Simulation summary

Within hybrid DFT (HSE06), Al on Ga's site with added H near the interface of amorphous Al2O3 on amorphous InGaZnO4 (6.3 Å into the amorphous InGaZnO4 from interface 1) (remark: one site in one model; includes a wider rearrangement of the stack; not checked against measurements) is found to have a binding energy versus interstitial H 4.7 Å into amorphous InGaZnO4, positive if bound, p-type limit with EF at the a-InGaZnO4 VBM of -0.03 eV, a binding energy of H relative to interstitial H at 4.7 Å into the amorphous InGaZnO4, positive for bound, EF at the a-InGaZnO4 midgap of -0.03 eV and a H binding energy relative to interstitial H 4.7 Å into a-InGaZnO4, positive if bound, EF at the CBM of a-InGaZnO4 of -0.03 eV.